Crystal & Symmetry & System & Functional & Result \\
\hline
1T-zirconium(IV) telluride & - & Ir_Zr, 1 of 9 replaced & PBEsol & density of states within about 0.4 eV of the Fermi level 0.307 states/eV per atom \\
NbCo₂Ga & Fm3̄m & (110)-oriented surface, slab thickness = 8.3 Å & PBEsol & density of states within about 0.2 eV of the Fermi level 0.865 states/eV per atom; spin polarisation near the Fermi level 9.29 %; largest spin moment on one atom 0.505 μB \\